Computed values

Within PBE0-D3(BJ), gaseous AuMe(CNMe) (CNMe: methyl isocyanide) is found to have a shortest Au-C distance (centre to ligand) of 1.957 Å, a longest Au-C distance (centre to ligand) of 2.041 Å, an intrinsic atomic orbital charge on the central Au of 0.39 e and a Bader charge on the central Au of 0.17 e.

The reaction RuO4 → RuO3* + O* at a full inhibitor layer of pivalic acid (bound by tBuCOOH → C5H9O2* + ½ H2; 3.9 per nm²) on bare TiN(100) (1.78 nm² cell) was studied in rev-vdW-DF2//r2SCAN+rVV10 (remark: not checked against measurements; from a constrained structure, not a true saddle; the reference layer relaxed to a lower form; the top may be a constrained point on the way into the layer), where its transition-state energy (relative to the separated reactants) equals 0.70 eV and its shift of the transition-state energy by the inhibitor (inhibited less uninhibited surface, each at its best site) equals 6.31 eV.

Within DFT-PBEsol, the band of the Al-N stretch of NH bonded to Al and Hf (mixed with the Hf-N stretch of NH bonded to Al and Hf; wag of NH2 bonded to Al and Hf; one mode per cell) at the reacting site after the step N-H* + HfCl4 → N-HfCl3* + HCl on NH2/H-terminated AlN(10-10) (one NH2 on each surface Al, one H on each surface N) (0.9 nm² per periodic cell) (remark: the product may have lower forms) is found to have a mean length of the stretching bonds of 1.842 Å.

Within rev-vdW-DF2 + harmonic transition-state theory, inward migration of fluorine at the stepped (321) surface of molybdenum (from the most stable adsorbed state of F to its most stable absorbed state at depth ≤ 2.15 Å, at 1.8 atoms/nm²) (remark: not checked against measurements) is found to have a log10 of the rate constant in s⁻¹ (200 °C) of -48.5, a log10 of the rate constant in s⁻¹ (300 °C) of -37.9 and a log10 of the rate constant in s⁻¹ (400 °C) of -30.4.

Within rev-vdW-DF2, H(ads) on Ru(0001) with an existing CH coverage of 13.8 nm⁻² (slab cell with a surface area of 1.02 nm²) is found to have a net Bader charge on the adsorbate of -0.18 e, a work function change on adsorption of -0.08 eV and a highest harmonic wavenumber of the adsorbate of 1200 cm-1.

Within DFT-PBEsol, randomly placed Mo atoms on Al sites in Mo3Al (Pm-3n) (3.1 per 100 lattice sites, or 12% of the Al sites) is found to have a root-mean-square displacement of the atoms from their lattice sites of 0.01 Å and a largest principal strain against the perfect crystal at equal volume (in any cell, uncertain by up to 2 points) of 0.1 %.

The (C_Si + H_i) complex in α-quartz silica (P3221) (charge -1, C1 symmetry, local vibrational mode: the 3rd highest of 6, a bend or wag of H across its bond to C) was studied in RPBE at r2SCAN's lattice, where its harmonic wavenumber equals 1412 cm-1.

Within ωB97M-V//r2SCAN+rVV10, CF2 adsorbed on Ge(100)-(2×1), with one H on each dimer atom (coverage 0.78 per nm², reacted: CHF2 (with H from the surface, on Ge)) (remark: not checked against measurements; other products may be lower) is found to have a reactive adsorption energy from the gas (negative if exothermic) of -2.49 eV.

(Sc + Cl)-doped rutile TiO2 (8-f.u. cell, 1 Ti replaced with Sc, 1 O replaced with Cl) (stress-free Cm structure, most stable atomic arrangement found, ideal rutile cell setting (a ≤ b)) was studied in DFT (LDA) (remark: not checked against measurements), where its lattice constant a equals 4.648 Å, its lattice constant b equals 4.656 Å, its lattice constant c equals 2.993 Å, its volume per formula unit equals 32.33 Å³ and its largest deviation of a cell angle from 90° equals 3.4 degrees.

Within r2SCAN+rVV10, the reaction Si-Si + H2 → Si-H + H-Si of one molecule with one Si-Si bond in amorphous H12Si108 (a-Si:H, 10 at.% H) (at one 2.44 Å bond picked as typical, with the attacked Si bonded to 4 Si, and the leaving Si to 4 Si at angles of 99°, 107° and 132° to the bond, with the molecule beside it, before it reacts) (remark: a learned potential made the glass) is found to have a Bader charge of the attacked Si of -0.02 e, a Bader charge of the leaving Si of -0.02 e, a Bader charge of the molecule's attacking H of -0.06 e and a Bader charge of the transferred H of -0.01 e.

Within detailed balance with unit sticking on r2SCAN+rVV10//rev-vdW-DF2, SiCl3OC(CH3)(CHC(CH3)(O)) on an IrSi(011) surface with an outermost Si layer (Miller indices for b < a < c) (remark: the same calculation in rev-vdW-DF2 missed its lab check on binding energies; a lower, chelated state may have been missed) is found to have a log10 of the desorption rate constant in s⁻¹ (200 °C) of -7.2, a log10 of the desorption rate constant in s⁻¹ (300 °C) of -2.6 and a log10 of the desorption rate constant in s⁻¹ (400 °C) of 0.6.

Within RPBE//rev-vdW-DF2, CCCCC* formation from the C5* ring on Ir(111) (ring-C5: a ring of bare carbon atoms) is found to have an activation barrier from the adsorbed reactant of 0.20 eV.

a pair of neutral He and Hf atoms in vacuum (head-on impact, CM-frame energies, lowest electronic state obtained) was studied in scalar-relativistic CCSD(T) (remark: not checked against measurements), where its distance of closest approach (at 300 eV) equals 0.4669 Å, its distance of closest approach (at 1000 eV) equals 0.2947 Å and its distance of closest approach (at 3000 eV) equals 0.1816 Å.

(cyclopentadienyl)tris(dimethylamido)hafnium adsorbed on a full inhibitor layer of pyridine (bound by pyridine → C5H4N* + ½ H2; 4.7 per nm²), less one molecule per cell, on bare Cu(111) (1.48 nm² cell) was studied in r2SCAN+rVV10, where its shortest distance from the molecule's H to the surface's Cu equals 2.80 Å, its height of the precursor's Hf above the undisturbed layer's top heavy atom equals 2.1 Å and its net Bader charge of the adsorbed molecule equals -0.02 e.

Within HSE06 on r2SCAN geometries, a Ga atom (bonded to 4 O; 3.54 Å from the defect) at interstitial H (charge +1; as a hydroxyl; nearest metals Ga at 2.4 Å, Ga at 2.5 Å, Ga at 3.0 Å, Ga at 3.3 Å and Ga at 3.4 Å) in Ga2O3 (amorphous) (remark: such values missed their lab check; a learned potential made the glass) is found to have a quadrupole coupling C_Q of ⁷¹Ga of -19.2 MHz.

Within r2SCAN+rVV10, wurtzite AlN doped with 33.3% Y on the cation sites ((0001) film, in-plane biaxial strain -3%, a single quasi-random Al32Y16N48 configuration) (remark: not checked against measurements) is found to have a lattice constant a of 3.245 Å and a lattice constant c of 5.334 Å.

An In atom (neighbours O at 2.03, 2.10, 2.30 and 2.44 Å; nearest metal In at 2.99 Å; 1.72 Å from the defect) with the most spin in its sphere at an O vacancy holding one H (charge 0; as H on metal; the missing O was bonded to 2 In, 1 Ga and 1 Zn; nearest metals In at 1.7 Å, In at 1.8 Å, Ga at 2.5 Å, Zn at 2.6 Å and Zn at 3.2 Å) in amorphous indium gallium zinc oxide with an atomic ratio of In:Ga:Zn = 2:1:3 was studied in DFT-r2SCAN (remark: a learned potential made the glass; this form is never the stable one in HSE06), where its net s spin on the atom (in its PAW sphere) equals 0.071 electrons, its net p spin on the atom (in its PAW sphere) equals 0.085 electrons and its net d spin on the atom (in its PAW sphere) equals 0.012 electrons.

the gas-phase ion-pair formation e⁻ + CFBr2I → CFBrI⁺ + Br⁻ + e⁻ was studied in PBE0-D3(BJ)//ωB97X-D3(BJ) (remark: not checked against measurements), where its thermochemical threshold energy at 0 K equals 6.99 eV.

Within scalar-relativistic PBE0, a pair of neutral P and Bi atoms in vacuum (zero of energy at infinitely separated atoms, lowest electronic state obtained) (remark: not checked against measurements) is found to have an interaction energy (0.7 Å apart) of 628.3 eV, an interaction energy (0.8 Å apart) of 384.3 eV and an interaction energy (0.9 Å apart) of 240.1 eV.

the reaction NH* → H* + N* on Sc/Si-terminated ScSi(010) (axes c < a < b) was studied in rev-vdW-DF2, where its N-H distance in the transition state (breaking bond) equals 1.50 Å, its magnitude of the transition state's imaginary frequency (rigid slab) equals 1425 cm-1, its net Bader charge on the adsorbate in the transition state equals -1.97 e and its zero-point correction to the forward barrier equals -0.19 eV.

Within DFT-r2SCAN, Vac_O in hafnon (hafnium silicate) (lowest-energy configuration for each charge state) (remark: not checked against measurements) is found to have a transition level above valence band (+2/0) of 2.46 eV, a pressure coefficient of the transition level's height above the valence band (+2/0) of -16 meV/GPa and a pressure coefficient of the transition level's depth below the conduction band (+2/0) of 41 meV/GPa.

Within rev-vdW-DF2//r2SCAN+rVV10, the reaction aniline → NHPh* + H* (by N-H scission) on (0001) facet of wurtzite-type ZnO bearing 5.6 bridging hydroxyl (OH) groups per square nanometer (in-plane cell area 1.08 nm²) (remark: r2SCAN+rVV10 missed its lab check on barriers; includes a rearrangement of the surface; the polar slab has an unscreened field) is found to have an activation barrier (from the adsorbed state) of 0.33 eV.

amorphous W2N with an W vacancy (average over sites) was studied in PBEsol on r2SCAN geometries (remark: not checked against measurements; a learned potential made the glass; sites were chosen for an easy hop of the host's atom), where its formation energy (against bulk W) equals 1.07 eV.

Within DFT-r2SCAN, an O atom (bonded to 1 Ga and 3 Zn at 1.88 to 2.20 Å) in amorphous In-Ga-Zn oxide (In:Ga:Zn = 2:1:1) (defect-free, quenched sample 4) (remark: such values missed their lab check; a learned potential made the glass) is found to have a quadrupole coupling C_Q of ¹⁷O of 3.45 MHz and a field-gradient asymmetry η of 0.87.

Within DFT-PBEsol, a single Rh adatom on graphene (remark: the same calculation in r2SCAN+rVV10 missed its lab check on barriers) is found to have a hopping diffusion barrier in the easiest direction of 0.365 eV.

the gas-phase reaction [GeCl2]2 → 2 GeCl2 was studied in ωB97M(2)//PBE0-D3(BJ) (remark: not checked against measurements), where its dissociation enthalpy at 298 K equals 69.1 kJ/mol.

Within r2SCAN with semicore states, a Zn atom (bonded to 4 O at 1.92 to 2.11 Å) (the lower in coupling of 2 such) in amorphous indium-zinc oxide (1:2 In:Zn) (quenched sample no. 1, free of defects) (remark: such values missed their lab check; a learned potential made the glass; the sign means little, as η is near 1) is found to have a quadrupole coupling C_Q of ⁶⁷Zn of 22.5 MHz.

An In atom (bonded to 6 O; to 5 O without the defect; 3.35 Å from the defect) at an O vacancy (charge +2; the missing O was bonded to 4 In; nearest metals In at 2.3 Å, In at 2.3 Å, In at 2.3 Å, In at 2.5 Å and In at 3.3 Å) in amorphous In-Zn oxide (In:Zn = 1:1) was studied in HSE06 on r2SCAN geometries (remark: such values missed their lab check, which had only other elements; a learned potential made the glass; the structure isn't a minimum in HSE06; includes a lasting rearrangement of the glass), where its quadrupole coupling C_Q of ¹¹⁵In equals 247 MHz.

The reaction O-H* + Hf(NMe2)4 → O-Hf(NMe2)3* + HNMe2 (Hf(NMe2)4 = tetrakis(dimethylamido)hafnium) at a full inhibitor layer of trimethoxy(propyl)silane (bound by Si(nPr)(OMe)3 + H* → SiC5H13O2* + CH4O; 2.3 per nm²) on hydroxylated ZrO2(-111) in the monoclinic phase, with 4.5 bridging OH/nm² (10 Pa gas pressure, 1.33 nm² cell) was studied in transition-state theory on ωB97M-V//r2SCAN+rVV10 (remark: not checked against measurements; from a constrained structure, not a true saddle; the final products' energy is unknown; with estimated vibrations), where its log10 of the net rate per site in s⁻¹, ignoring competing reactions (150 °C) equals -44.1, its log10 of the net rate per site in s⁻¹, ignoring competing reactions (250 °C) equals -37.2 and its log10 of the net rate per site in s⁻¹, ignoring competing reactions (350 °C) equals -32.6.

Within ωB97X-D3(BJ), gaseous PtMe3(OH)⁺ (doublet, rearranged, cation of: hydroxotrimethylplatinum) is found to have a zero-point energy of 3.451 eV.

Within transition-state theory with Eckart tunneling on PW6B95-D3(BJ)//ωB97X-D3(BJ), the gas-phase abstraction Ru(EtCp)(dmpd) + OH → Ru(CH3C(CH2)CHC(CH2)CH2)(EtCp) + H2O (dmpd: 2,4-dimethylpentadienyl) (remark: not checked against measurements; part of the path wasn't followed, so the barrier may be higher; overstated, as the saddle lies below the reactants) is found to have a log10 of the rate constant in cm³ molecule⁻¹ s⁻¹ (100 °C, high-pressure limit) of -12.9, a log10 of the rate constant in cm³ molecule⁻¹ s⁻¹ (200 °C, high-pressure limit) of -13.0, a log10 of the rate constant in cm³ molecule⁻¹ s⁻¹ (300 °C, high-pressure limit) of -13.0 and a log10 of the rate constant in cm³ molecule⁻¹ s⁻¹ (400 °C, high-pressure limit) of -13.0.

Within PBE0-D3(BJ)/SMD//B3LYP-D4, Al–Sb bond cleavage in Al(OH)2(H2O)-SbH2 (a cluster model of AlSb) by OH⁻ in aqueous solution (3 extra explicit H2O, [etchant] = 1 M, hydrolysis pathway) (remark: this method missed its lab check; includes the metal's uptake of water; the metal may hold too few waters) is found to have a Gibbs energy of the reactant complex relative to the separated reactants (25 °C) of -65.2 kJ/mol, a Gibbs energy of the first transition state relative to the separated reactants (Al-Sb breaks, 25 °C) of -55.8 kJ/mol, a Gibbs energy of the intermediate relative to the separated reactants (with the bond broken and no new group other than water on the metal, 25 °C) of -70.2 kJ/mol, a Gibbs energy of the second transition state relative to the separated reactants (H transfer, 25 °C) of -62.9 kJ/mol and a Gibbs energy of the product complex relative to the separated reactants (25 °C) of -119.7 kJ/mol.